Simulation summary

1. cubic NbNi2In in Fm-3m: hybrid DFT (HSE06) formation energy from the elements -0.23 eV/atom
2. trigonal ordered ZrS0.5Se0.5Te in P3m1: DFT (PBEsol) (remark: doubtful: it includes the strain energy of another functional's geometry) formation energy from the elements -1.01 eV/atom
3. monoclinic AlSBr in C2/m: rVV10 formation energy from the elements -1.30 eV/atom
4. Na2SrSiO4 in I-42m: hybrid DFT (HSE06) formation energy from the elements -2.51 eV/atom
5. tetragonal Sr2Fe2OS2H2 in I4/mmm: DFT (PBEsol) formation energy from the elements -0.97 eV/atom
6. SrCaPI in R3m: hybrid DFT (HSE06) formation energy from the elements -1.58 eV/atom
7. monoclinic OsTlOCl4 in C2/m: SCAN+rVV10 (remark: doubtful: it includes the strain energy of another functional's geometry) formation energy from the elements -0.90 eV/atom
8. trigonal Cu2NiO2 in P-3m1: hybrid DFT (HSE06) formation energy from the elements -0.60 eV/atom
9. tetragonal VRh2Ga in P4/mmm: SOGGA formation energy from the elements -0.57 eV/atom
10. NbTa4 in I4/mmm: SevenNet-0 (machine-learned potential) formation energy from the elements -0.01 eV/atom
11. trigonal Ti3W3Al2C4 in P3m1: AM05 (remark: doubtful: it includes the strain energy of another functional's geometry) formation energy from the elements -0.55 eV/atom
12. monoclinic InGa5Se5S in Cm: rVV10 formation energy from the elements -0.57 eV/atom
13. Pd7Fe in Fm-3m: hybrid DFT (HSE06) formation energy from the elements -0.21 eV/atom
14. rhombohedral BaCdO2 in R-3m: DFT (PBEsol) formation energy from the elements -1.76 eV/atom
15. hexagonal FrLuS2 in P63/mmc: LAK (remark: doubtful: it includes the strain energy of another functional's geometry) formation energy from the elements -2.05 eV/atom
16. Li3HF2 in P-3m1: DFT (LDA) formation energy from the elements -2.29 eV/atom
17. orthorhombic YScPt4Zn6 in Immm: hybrid DFT (HSE06) formation energy from the elements -0.81 eV/atom
18. tetragonal W8Pd in I4/mmm: hybrid DFT (HSE06) formation energy from the elements 0.19 eV/atom
19. Hf2ZrSe5Te in Cm: r2SCAN+D3(BJ) formation energy from the elements -1.46 eV/atom
20. orthorhombic ordered Cd0.2Hg0.8Se in Imm2: DFT (r2SCAN) formation energy from the elements -0.35 eV/atom
21. tetragonal Sn4PbGeSi2 in I-4: hybrid DFT (HSE06) formation energy from the elements 0.15 eV/atom
22. tetragonal Ti4TaCu3 in P4/mmm: hybrid DFT (HSE06) (remark: doubtful: it relaxed to a cell whose proportions differ from the given one's by over 8%) formation energy from the elements 0.03 eV/atom
23. monoclinic CsAlSe2 in C2/c: DFT (PBEsol) formation energy from the elements -1.17 eV/atom
24. trigonal BaTiP2O8 in P-3m1: BEEF-vdW formation energy from the elements -2.78 eV/atom
25. tetragonal NiTa2S6 in P42/mnm: DFT (PBEsol) formation energy from the elements -0.74 eV/atom
26. trigonal ordered Mg0.5Zn3.5SO3 in P3m1: DFT (PBEsol) formation energy from the elements -1.40 eV/atom
27. NaCuCdS2 in P3m1: r2SCAN+D3(BJ) (remark: doubtful: it includes the strain energy of another functional's geometry) formation energy from the elements -0.85 eV/atom
28. orthorhombic KY2F7 in Cmmm: WC (remark: doubtful: it includes the strain energy of another functional's geometry) formation energy from the elements -3.93 eV/atom
29. rhombohedral lanthanum yttrium oxide in R-3: DFT (PBEsol) formation energy from the elements -3.50 eV/atom
30. tetragonal CaZnPtGe2 in I-4m2: DFT (PBEsol) formation energy from the elements -0.59 eV/atom
31. monoclinic TlSeS in P21/c: PET-MAD-S 1.6 (machine-learned potential) formation energy from the elements -0.12 eV/atom
32. monoclinic NaAlP2Se6 in C2: vdW-DF2 formation energy from the elements -0.47 eV/atom